Calculated properties

the gas-phase ion-pair formation e⁻ + Mg(NH2)(NHtBu) → Mg(NHtBu)⁺ (rearranged) + NH2⁻ + e⁻ was studied in ωB97M-V//ωB97X-D3(BJ) (remark: not checked against measurements), where its thermodynamic energy threshold E_thr at 0 K equals 9.53 eV.

Within r2SCAN+rVV10, a ZrSSe monolayer (S-Zr-Se from the bottom) on ZrSe2, the upper layer displaced by 1/6 of the long diagonal of the cell relative to AbC CbA stacking (sites lettered from the bottom, anions in capitals, strained to a common lattice, AbC AcB is at 1/3) (remark: not checked against measurements) is found to have a relative stacking energy (AbC AcB set to zero) of 39.08 meV per unit cell, a perpendicular distance between facing atomic planes of neighbouring layers of 3.406 angstrom and an electrostatic potential of the top vacuum region relative to the bottom one of -77.6 mV.

hafnium disilicide (HfSi2) (Cmcm) (C49 structure, axes c < a < b, in tension along [010], other stresses relaxed) was studied in RPBE, where its true tensile stress at 15% strain equals 15.1 GPa, its true tensile stress at 17.5% strain equals 16.2 GPa, its true tensile stress at 20% strain equals 16.8 GPa, its true tensile stress at 22.5% strain equals 16.7 GPa and its true tensile stress at 25% strain equals 16.2 GPa.

gaseous Mg2(tBu)4 (from the crystal with space group P21/c, 4 formula units per primitive cell) was studied in rev-vdW-DF2, where its molecular dipole moment equals 3.98 D, its Mg-C bond length (avg.) equals 2.254 angstrom and its mean bridged Mg-Mg distance equals 2.651 angstrom.